According to WC, CrMnRh4Al2 [P4/mmm] has an energy of formation of -0.6 eV/atom. According to SevenNet-l3i5 (machine-learned potential), Sn3Zn3Se5Te [#156] has an energy of formation of -0.4 eV/atom. At the LDA level, MgCr5Se8 [#216] shows an energy of formation of -0.4 eV/atom. According to PBEsol, USn [#141] has an energy of formation of 0.1 eV/atom. At the r2SCAN+rVV10 level, NiTlTe [C2/m] shows an energy of formation of -0.1 eV/atom. According to PBEsol, Cu2Ag6In [#71] has an energy of formation of 0.0 eV/atom. At the r2SCAN level, Na3ReH6 [#225] shows an energy of formation of -0.1 eV/atom. According to r2SCAN, SrAgAs [#109] has an energy of formation of -0.9 eV/atom.